Computed values

HSE06 (partly with r²SCAN force constants) + T-matrix and Boltzmann transport gives interstitial Fe in wurtzite GaN (space group P63mc) (charge +3, 5 unpaired electrons, no free-carrier scattering, 1e20 defects/cm³, averaged over directions) (remark: the same calculation in r2SCAN missed its lab check on dopants that give free carriers; the defect's scattering is probably a little low; leaves out scattering by the defect's spin or reorientation) a reduction in lattice thermal conductivity at 300 K of 60 % and an increase in thermal resistivity at 300 K of 6.2 m K/kW. HSE06 (partly with r²SCAN force constants) + T-matrix and Boltzmann transport predicts that Mn on Ge's site in diamond-cubic Ge (space group Fd-3m) (neutral, 3 unpaired electrons, 1e20 defects/cm³) (remark: the same calculation in r2SCAN missed its lab check; leaves out scattering by the defect's spin or reorientation; from a small supercell, whose images affect the defect strongly) has a reduction in lattice thermal conductivity at 300 K of 54 % and an increase in thermal resistivity at 300 K of 17 m K/kW. r²SCAN + T-matrix and Boltzmann transport gives interstitial Ti in BN (space group F-43m) (neutral, 1e20 defects/cm³) (remark: this method missed its lab check) a reduction in lattice thermal conductivity at 300 K of 67 % and an increase in thermal resistivity at 300 K of 2.5 m K/kW. PBEsol (partly with r²SCAN force constants) + T-matrix and Boltzmann transport gives manganese replacing zinc in ZnInGaO4 (space group R3m) (ordered approximant, 1e20 defects/cc, each with charge +1 and 4 unpaired e⁻, excl. free-carrier scattering, directional avg.) (remark: the same calculation in r2SCAN missed its lab check on dopants that give free carriers; the defect's scattering is probably a little low; leaves out scattering by the defect's spin or reorientation; the real, disordered material conducts heat much less well; probably a little high, from the phonon mesh) a reduction in lattice thermal conductivity at 300 K of 10 % and an increase in thermal resistivity at 300 K of 5.1 m K/kW. HSE06 (partly with r²SCAN force constants) + T-matrix and Boltzmann transport gives a vacancy on O's site in monoclinic ZrO2 (space group P21/c) (threefold O site, charge +2, no free-carrier scattering, 1e20 defects/cm³, averaged over directions) (remark: the same calculation in r2SCAN missed its lab check on dopants that give free carriers; the defect's scattering is probably a little low; the host's anharmonic force constants fit less well than usual; a lower structure may have been missed; this charge state may not be the stable one) a reduction in lattice thermal conductivity at 300 K of 17 % and an increase in thermal resistivity at 300 K of 19 m K/kW. PBEsol (partly with r²SCAN force constants) + T-matrix and Boltzmann transport predicts that B on In's site in bixbyite In2O3 (space group Ia-3) (C2-symmetric In site, charge +3, 1 unpaired electron, B relaxed off the site, no free-carrier scattering, 1e20 defects/cm³) (remark: the same calculation in r2SCAN missed its lab check on dopants that give free carriers; the defect's scattering is probably a little low; leaves out scattering by the defect's spin or reorientation; rough, as an atom is too loosely held to be harmonic) has a reduction in lattice thermal conductivity at 300 K of 33 % and an increase in thermal resistivity at 300 K of 38 m K/kW. PBEsol (partly with r²SCAN force constants) + T-matrix and Boltzmann transport gives cobalt replacing silicon in zinc-blende SiC (charge state q = 0, spin S = 1/2, defect density 1×10²⁰ cm⁻³) (remark: the same calculation in r2SCAN missed its lab check; leaves out scattering by the defect's spin or reorientation; rough, as its spin state depends on the k-points; rough, as an atom is too loosely held to be harmonic) a reduction in lattice thermal conductivity at 300 K of 82 % and an increase in thermal resistivity at 300 K of 9.3 m K/kW. PBEsol (partly with r²SCAN force constants) + T-matrix and Boltzmann transport gives phosphorus replacing zinc in ZnTe ([defect] = 1×10²⁰ cm⁻³, q = +1, ignoring scattering from mobile carriers) (remark: the same calculation in r2SCAN missed its lab check on dopants that give free carriers; the defect's scattering is probably a little low; from a small supercell, whose images affect the defect strongly) a reduction in lattice thermal conductivity at 300 K of 65 % and an increase in thermal resistivity at 300 K of 86 m K/kW. r²SCAN + T-matrix and Boltzmann transport predicts that an interstitial chromium atom in AlN (orientation-averaged, defect charge +3, spin moment 3 μB, concentration 1·10²⁰ cm⁻³, neglecting scattering by free electrons and holes) (remark: this method missed its lab check on dopants that give free carriers; the defect's scattering is probably a little low; leaves out scattering by the defect's spin or reorientation) has a reduction in lattice thermal conductivity at 300 K of 59 % and an increase in thermal resistivity at 300 K of 4.1 m K/kW. PBEsol (partly with r²SCAN force constants) + T-matrix and Boltzmann transport gives a substitutional calcium impurity in diamond (C) (neutral, defect concentration 1 × 10²⁰ cm⁻³) (remark: the same calculation in r2SCAN missed its lab check; rough, as its electronic state depends on the k-points; the force constants are rough; sensitive to a small gap between the defect's levels) a reduction in lattice thermal conductivity at 300 K of 80 % and an increase in thermal resistivity at 300 K of 1.7 m K/kW. r²SCAN + T-matrix and Boltzmann transport predicts that an interstitial iron atom in ZnO (orientation-averaged, defect charge +2, spin moment 4 μB, concentration 1·10²⁰ cm⁻³, neglecting scattering by free electrons and holes) (remark: this method missed its lab check on dopants that give free carriers; the defect's scattering is probably a little low; leaves out scattering by the defect's spin or reorientation) has a reduction in lattice thermal conductivity at 300 K of 45 % and an increase in thermal resistivity at 300 K of 17 m K/kW. PBEsol (partly with r²SCAN force constants) + T-matrix and Boltzmann transport gives cadmium replacing silicon in zinc-blende Ge0.5Si0.5 (ordered host, 1×10²⁰ defects per cm³ in charge state -2, excluding free-carrier scattering) (remark: the same calculation in r2SCAN missed its lab check on dopants that give free carriers; the real, disordered material conducts heat much less well) a reduction in lattice thermal conductivity at 300 K of 65 % and an increase in thermal resistivity at 300 K of 17 m K/kW. r²SCAN + T-matrix and Boltzmann transport predicts that La on Ga's site in alpha-Ga2O3 (space group R-3c) (neutral, La relaxed off the site, 1e20 defects/cm³, averaged over directions) (remark: this method missed its lab check; the change in the bonds probably reaches beyond the atoms calculated) has a reduction in lattice thermal conductivity at 300 K of 18 % and an increase in thermal resistivity at 300 K of 13 m K/kW. r²SCAN + T-matrix and Boltzmann transport predicts that arsenic replacing hafnium in monoclinic HfO2 (space group P2_1/c) (q = +1, defect density 1×10²⁰ cm⁻³, without phonon-carrier scattering, orientational average) (remark: this method missed its lab check on dopants that give free carriers; the defect's scattering is probably a little low; the host's anharmonic force constants fit less well than usual) has a reduction in lattice thermal conductivity at 300 K of 15 % and an increase in thermal resistivity at 300 K of 14 m K/kW. HSE06 (partly with r²SCAN force constants) + T-matrix and Boltzmann transport gives an interstitial phosphorus atom in alpha-Al2O3 (q = -1, defect density 1×10²⁰ cm⁻³, without phonon-carrier scattering, orientational average) (remark: the same calculation in r2SCAN missed its lab check on dopants that give free carriers; the defect's scattering is probably a little low) a reduction in lattice thermal conductivity at 300 K of 38 % and an increase in thermal resistivity at 300 K of 16 m K/kW. r²SCAN + T-matrix and Boltzmann transport predicts that interstitial Cr in zinc-blende GaAs (space group F-43m) (charge +1, 5 unpaired electrons, no free-carrier scattering, 1e20 defects/cm³) (remark: this method missed its lab check on dopants that give free carriers; the defect's scattering is probably a little low; leaves out scattering by the defect's spin or reorientation) has a reduction in lattice thermal conductivity at 300 K of 41 % and an increase in thermal resistivity at 300 K of 16 m K/kW.